DFT results

Within r²SCAN, orthorhombic intermetallic Mg6Ga5Al (Immm) is found to have a plasma frequency of 8.18 eV, a Fermi-surface rms average of v_F of 12.2 ×10⁵ m/s, a bulk resistivity × electron mean free path of 9.54 ×10⁻¹⁶ Ω m², a plasma frequency along the direction where it is lowest of 7.43 eV, a maximum plasma frequency of 8.69 eV and a best-axis ρλ of 8.58 ×10⁻¹⁶ Ω m².